Calculated properties

Compound  Symmetry  Case  Functional  Remark  Result  measured
indium gallium cadmium oxide (InGaCdO4)  No. 8  -  PBEsol  -  volume 12.8 Å³/atom  -
TiTaGe2Si2  No. 22  -  r²SCAN  -  volume 15.1 Å³/atom  -
tungsten hafnium oxide (WHfO4)  No. 31  (100) surface, 9.1 Å thick film  PET-MAD-S 1.6 (machine-learned potential)  -  surface energy per unit area 1.23 J/m2  -
zircon-type ScPO4  I41/amd  (110) surface, 9.3 Å film  r2SCAN+rVV10  -  ionization potential 8.24 eV  -
magnesium sulfide (MgS)  -  (001)-cut slab, ~10 Å thick  PBE  -  unit-cell edge length a 3.694 Å; mean nearest-neighbour distance 2.564 Å; vertical height h between the lowest and highest atoms 8.001 Å  -
ilmenite-type ZnGeO3  R-3  (11-20) surface, 7.6 Å film  LDA  -  conduction band minimum below the vacuum level 5.84 eV  -
YC6  P63/mmc  neutral C vacancy, 42-atom cell, C-rich  vdW-DF  doubtful: it includes the strain energy of another functional's geometry  formation energy 1.42 eV  -
Nb-Mo compound Nb2Mo3  No. 139  -  rev-vdW-DF2  -  theoretical E_gap 0.00 eV  -
α-MoO3  Pnma  sheet, 2 layers  LDA  -  conduction band minimum below the vacuum level 7.14 eV  MoO3 (Pnma): electron affinity 6.4 eV
cadmium zinc telluride (CdZnTe2)  No. 160  (11-20) surface, 4.5 Å thick film  HSE06@PBE  -  theoretical minimum direct band gap 2.816 eV  -
Sc  -  (111)-cut slab, ~8 Å thick, outermost Sc replaced by Zr  PBEsol  -  N(E) within ~0.2 eV of EF 2.284 states/eV per atom  -
VNbO4  P-421m  (100) surface, 9.4 Å film  RPBE  -  total magnetic moment per atom 0.33 μB per atom  -